Computed values

compound  symmetry  system  functional  result
wurtzite aluminium antimonide  -  121Sb Mössbauer spectrum  r2SCAN+rVV10  isomer shift against InSb (Sb) 1.49 mm/s; quadrupole coupling (Sb) -0.64 mm/s; field gradient Vzz (Sb) 1.47 ×10²¹ V/m²; field gradient's asymmetry (Sb) 0.00
Ca₂Au₂Sb  #71  121Sb Mössbauer spectrum  r2SCAN+rVV10  isomer shift against InSb (Sb) 0.11 mm/s; quadrupole coupling (Sb) 7.89 mm/s; field gradient Vzz (Sb) -18.0 ×10²¹ V/m²; field gradient's asymmetry (Sb) 0.73
Mg2Rh3Sb  Cmmm  121Sb Mössbauer spectrum  r2SCAN  isomer shift against InSb (Sb) 3.44 mm/s; quadrupole coupling (Sb) -0.80 mm/s; field gradient Vzz (Sb) 1.82 ×10²¹ V/m²; field gradient's asymmetry (Sb) 0.79
Ti₆NiSb₂  #189  121Sb Mössbauer spectrum  r2SCAN  isomer shift against InSb (Sb) 2.10 mm/s; quadrupole coupling (Sb) -2.58 mm/s; field gradient Vzz (Sb) 5.87 ×10²¹ V/m²; field gradient's asymmetry (Sb) 0.08
Ba2Au3Sb  Fmmm  121Sb Mössbauer spectrum  r2SCAN  isomer shift against InSb (Sb) 0.37 mm/s; quadrupole coupling (Sb) 9.63 mm/s; field gradient Vzz (Sb) -22.0 ×10²¹ V/m²; field gradient's asymmetry (Sb) 0.03
NaFe₄Sb₁₂  #204  121Sb Mössbauer spectrum  r2SCAN  isomer shift against InSb (Sb) -0.74 mm/s; quadrupole coupling (Sb) 8.03 mm/s; field gradient Vzz (Sb) -18.3 ×10²¹ V/m²; field gradient's asymmetry (Sb) 0.52
Sr₂AmSbO₆  #14  121Sb Mössbauer spectrum  r2SCAN  isomer shift against InSb (Sb) 7.80 mm/s; quadrupole coupling (Sb) 0.64 mm/s; field gradient Vzz (Sb) -1.47 ×10²¹ V/m²; field gradient's asymmetry (Sb) 0.84
SrCaLaSbO₆  #7  121Sb Mössbauer spectrum  r2SCAN  isomer shift against InSb (Sb) 8.20 mm/s; quadrupole coupling (Sb) 0.77 mm/s; field gradient Vzz (Sb) -1.77 ×10²¹ V/m²; field gradient's asymmetry (Sb) 0.65
Au₅Sb  #12  121Sb Mössbauer spectrum  r2SCAN  isomer shift against InSb (Sb) -3.70 mm/s; quadrupole coupling (Sb) -1.35 mm/s; field gradient Vzz (Sb) 3.09 ×10²¹ V/m²; field gradient's asymmetry (Sb) 0.20
Zr₂OsPtSb₂  #122  121Sb Mössbauer spectrum  r2SCAN  isomer shift against InSb (Sb) 2.51 mm/s; quadrupole coupling (Sb) 3.31 mm/s; field gradient Vzz (Sb) -7.55 ×10²¹ V/m²; field gradient's asymmetry (Sb) 0.82
SrMg₂Sb₂  #164  121Sb Mössbauer spectrum  r2SCAN+rVV10  isomer shift against InSb (Sb) 1.60 mm/s; quadrupole coupling (Sb) -0.08 mm/s; field gradient Vzz (Sb) 0.181 ×10²¹ V/m²; field gradient's asymmetry (Sb) 0.00
indium antimonate (InSbO₄)  #14  121Sb Mössbauer spectrum  r2SCAN  isomer shift against InSb (Sb) 8.25 mm/s; quadrupole coupling (Sb) 5.48 mm/s; field gradient Vzz (Sb) -12.5 ×10²¹ V/m²; field gradient's asymmetry (Sb) 0.26
Ra₂GdSbO₆  #225  121Sb Mössbauer spectrum  r2SCAN  isomer shift against InSb (Sb) 8.07 mm/s; quadrupole coupling (Sb) 0.00 mm/s
Pr2SbO5F  P21/c  121Sb Mössbauer spectrum  r2SCAN  isomer shift against InSb (Sb) 7.96 mm/s; quadrupole coupling (Sb) -2.99 mm/s; field gradient Vzz (Sb) 6.81 ×10²¹ V/m²; field gradient's asymmetry (Sb) 0.12
Cu3SbS4  Pmn21  121Sb Mössbauer spectrum  r2SCAN  isomer shift against InSb (Sb) -0.62 mm/s; quadrupole coupling (Sb) -0.47 mm/s; field gradient Vzz (Sb) 1.07 ×10²¹ V/m²; field gradient's asymmetry (Sb) 0.56
Sc₆BiSb₂Te₃  #12  121Sb Mössbauer spectrum  r2SCAN+rVV10  isomer shift against InSb (Sb) 1.60 mm/s; quadrupole coupling (Sb) -0.21 mm/s; field gradient Vzz (Sb) 0.48 ×10²¹ V/m²; field gradient's asymmetry (Sb) 0.46
Sc₅SbTe₄  #87  121Sb Mössbauer spectrum  r2SCAN+rVV10  isomer shift against InSb (Sb) 1.72 mm/s; quadrupole coupling (Sb) -1.68 mm/s; field gradient Vzz (Sb) 3.84 ×10²¹ V/m²; field gradient's asymmetry (Sb) 0.00
CaIn₂Sb  #119  121Sb Mössbauer spectrum  r2SCAN+rVV10  isomer shift against InSb (Sb) -1.26 mm/s; quadrupole coupling (Sb) 1.60 mm/s; field gradient Vzz (Sb) -3.66 ×10²¹ V/m²; field gradient's asymmetry (Sb) 0.00
RbAg₂SbSe₄  #121  121Sb Mössbauer spectrum  r2SCAN+rVV10  isomer shift against InSb (Sb) 0.99 mm/s; quadrupole coupling (Sb) -0.39 mm/s; field gradient Vzz (Sb) 0.88 ×10²¹ V/m²; field gradient's asymmetry (Sb) 0.00
Fr₃InSb₂  #72  121Sb Mössbauer spectrum  r2SCAN+rVV10  isomer shift against InSb (Sb) 0.23 mm/s; quadrupole coupling (Sb) 11.13 mm/s; field gradient Vzz (Sb) -25.4 ×10²¹ V/m²; field gradient's asymmetry (Sb) 0.25
Rb₂Ga₂Sb₂Se  #12  121Sb Mössbauer spectrum  r2SCAN+rVV10  isomer shift against InSb (Sb) -0.02 mm/s; quadrupole coupling (Sb) 4.52 mm/s; field gradient Vzz (Sb) -10.3 ×10²¹ V/m²; field gradient's asymmetry (Sb) 0.47
SbO₂F  #9  121Sb Mössbauer spectrum  r2SCAN  isomer shift against InSb (Sb) 8.24 mm/s; quadrupole coupling (Sb) 6.63 mm/s; field gradient Vzz (Sb) -15.1 ×10²¹ V/m²; field gradient's asymmetry (Sb) 0.94
Ni₈Pt₂Sb  #12  121Sb Mössbauer spectrum  r2SCAN  isomer shift against InSb (Sb) 3.17 mm/s; quadrupole coupling (Sb) 0.83 mm/s; field gradient Vzz (Sb) 1.89 ×10²¹ V/m²; field gradient's asymmetry (Sb) 1
PtSbAs  #14  121Sb Mössbauer spectrum  r2SCAN  isomer shift against InSb (Sb) -0.12 mm/s; quadrupole coupling (Sb) -4.57 mm/s; field gradient Vzz (Sb) 10.4 ×10²¹ V/m²; field gradient's asymmetry (Sb) 0.48
HfSbSe4  C2/m  121Sb Mössbauer spectrum  r2SCAN+rVV10  isomer shift against InSb (Sb) -3.38 mm/s; quadrupole coupling (Sb) -1.95 mm/s; field gradient Vzz (Sb) 4.46 ×10²¹ V/m²; field gradient's asymmetry (Sb) 0.20
Tl₂AgSbSe₄  #5  121Sb Mössbauer spectrum  r2SCAN+rVV10  isomer shift against InSb (Sb) 0.86 mm/s; quadrupole coupling (Sb) -0.28 mm/s; field gradient Vzz (Sb) 0.64 ×10²¹ V/m²; field gradient's asymmetry (Sb) 0.57
CuMnSbO₆  #102  121Sb Mössbauer spectrum  r2SCAN  isomer shift against InSb (Sb) 7.98 mm/s; quadrupole coupling (Sb) 2.48 mm/s; field gradient Vzz (Sb) -5.66 ×10²¹ V/m²; field gradient's asymmetry (Sb) 0.16
KLiSb₂Se₄  #63  121Sb Mössbauer spectrum  r2SCAN+rVV10  isomer shift against InSb (Sb) -7.53 mm/s; quadrupole coupling (Sb) -0.77 mm/s; field gradient Vzz (Sb) 1.75 ×10²¹ V/m²; field gradient's asymmetry (Sb) 0.46
Ba₂BeSb₂  #72  121Sb Mössbauer spectrum  r2SCAN+rVV10  isomer shift against InSb (Sb) 1.26 mm/s; quadrupole coupling (Sb) 4.82 mm/s; field gradient Vzz (Sb) -11.0 ×10²¹ V/m²; field gradient's asymmetry (Sb) 0.18
Y₆Sb₂AsSe₃  #12  121Sb Mössbauer spectrum  r2SCAN+rVV10  isomer shift against InSb (Sb) 1.69 mm/s; quadrupole coupling (Sb) -0.76 mm/s; field gradient Vzz (Sb) 1.73 ×10²¹ V/m²; field gradient's asymmetry (Sb) 0.47
Rb₄IrSbCl₁₂  #123  121Sb Mössbauer spectrum  r2SCAN+rVV10  isomer shift against InSb (Sb) 1.67 mm/s; quadrupole coupling (Sb) -0.36 mm/s; field gradient Vzz (Sb) 0.82 ×10²¹ V/m²; field gradient's asymmetry (Sb) 0.00
LaSbS  #129  121Sb Mössbauer spectrum  r2SCAN+rVV10  isomer shift against InSb (Sb) -0.94 mm/s; quadrupole coupling (Sb) 18.38 mm/s; field gradient Vzz (Sb) -41.9 ×10²¹ V/m²; field gradient's asymmetry (Sb) 0.00